DFT results

| Formula | Case | Method | Remark | Bader charge of the reacting W atom at the transition state [e] | Bader charge of the reacting Hf atom at the transition state [e] | Bader charge of the reacting Cl atom at the transition state [e] |
|---|---|---|---|---|---|---|
| W(110) (clean surface) | reaction HfCl4 → HfCl3* + Cl* at a full inhibitor layer of ethanethiol (bound by EtSH → C2H5S* + ½ H2; 6.1 per nm²), surface cell area 1.48 nm² | r²SCAN+rVV10 | an unconfirmed saddle; other bonds change too; the inhibitors move aside, over an unknown barrier | 0.27 | 2.34 | -0.70 |